Calculated properties

1. RuIrGa₃ (I4mm, no. 107), (0 0 1) slab: DFT-r2SCAN E_surf 1.38 J/m²
2. Hf₂TaSi₂ (P4/mbm, no. 127), (2 1 0) slab: DFT-r2SCAN E_surf 2.67 J/m²
3. Sr5Cu6O8 (Im-3m), (310) surface: DFT-r2SCAN (remark: may be polar) E_surf 0.82 J/m²
4. K₈PdI₆ (Fm3̄m, no. 225), (1 1 1) slab: r²SCAN+rVV10 E_surf 0.27 J/m²
5. Cu(NO3)2 (R-3), (12-32) surface: r²SCAN+U+rVV10 (remark: may be polar) E_surf 0.41 J/m²
6. (NH₄)₃KSn₄F₁₂ (R3, no. 146), (022̄1) slab: DFT-r2SCAN (remark: perhaps lowered by a distortion) E_surf 0.14 J/m²
7. Sc₂Pt₂SnTe (P4̄m2, no. 115), (1 0 0) slab: r²SCAN+rVV10 (remark: may be polar) E_surf 1.50 J/m²
8. Cu₃PSe₄ (I4̄2m, no. 121), (1 1 0) slab: r²SCAN+rVV10 (remark: may be polar) E_surf 0.50 J/m²
9. Ca₂Al₂O₅ (Pmna, no. 53), (1 0 0) slab: DFT-r2SCAN (remark: perhaps lowered by a distortion) E_surf 0.88 J/m²
10. NaSrPd₆Si (F4̄3m, no. 216), (1 1 0) slab: DFT-r2SCAN E_surf 1.25 J/m²
11. Sr₃(BO₃)₂ (R3̄c, no. 167), (011̄5) slab: DFT-r2SCAN E_surf 0.80 J/m²
12. AgAuO2 (P21/c), (111) surface: DFT-r2SCAN E_surf 0.96 J/m²
13. MgZnSn₂As₄ (I4̄, no. 82), (1 0 2) slab: r²SCAN+rVV10 E_surf 0.81 J/m²
14. Ru₃Ir (P6₃/mmc, no. 194), (101̄0) slab: DFT-r2SCAN E_surf 3.21 J/m²
15. Fe₆Si₂P (P6̄2m, no. 189), (202̄1) slab: DFT-r2SCAN E_surf 1.79 J/m²
16. Co₃Si (Cmcm, no. 63), (1 1 0) slab: DFT-r2SCAN E_surf 2.07 J/m²
17. pyrochlore Pt₂In₂O₇, (1 1 0) slab: DFT-r2SCAN E_surf 1.83 J/m²
18. K3W2Si2N8 (P-4), (201) surface: DFT-r2SCAN E_surf 1.07 J/m²
19. cubic Zr₂C, (2 1 1) slab: DFT-r2SCAN E_surf 2.32 J/m²
20. MgPtGe (P-62m), (11-21) surface: DFT-PBEsol E_surf 1.06 J/m²
21. Cr2(TeO3)3 (P63/m), (10-11) surface: DFT-r2SCAN E_surf 0.53 J/m²
22. W₂Ir₂C (P6₃/mmc, no. 194), (0001) slab: DFT-r2SCAN E_surf 1.83 J/m²
23. KC6 (P63/mmc), (0001) surface, another cut: r²SCAN+rVV10 E_surf 0.38 J/m²
24. Sr₄La₅In₅Ta₂O₂₄ (P1̄, no. 2), (0 1 0) slab: DFT-r2SCAN (remark: may be polar) E_surf 1.33 J/m²
25. Dy2Mg2NiCuBi4 (R3m), (01-12) surface, no spin: r²SCAN+rVV10 E_surf 0.99 J/m²
26. Co₂AgTe (P3̄m1, no. 164), (0001) slab: DFT-r2SCAN E_surf 0.06 J/m²
27. MnIrGa₂ (I4/mmm, no. 139), (1 0 1) slab: DFT-r2SCAN E_surf 1.24 J/m²
28. CuBe₄AlO₆ (R3̄m, no. 166), (011̄5) slab: r²SCAN+U (remark: may be polar) E_surf 1.68 J/m²
29. K₃Sc₇Zr₃Se₁₅ (Cm, no. 8), (1 5 2) slab: DFT-PBEsol E_surf 0.44 J/m²
30. AlN (Fm-3m), (100) surface: DFT-r2SCAN E_surf 1.54 J/m²
31. Cu₂NiAl (F4̄3m, no. 216), (1 1 0) slab, non-spin-polarized: DFT-r2SCAN E_surf 1.77 J/m²
32. NiCuP₆ (Pn3̄, no. 201), (2 1 1) slab, non-spin-polarized: DFT-r2SCAN E_surf 0.82 J/m²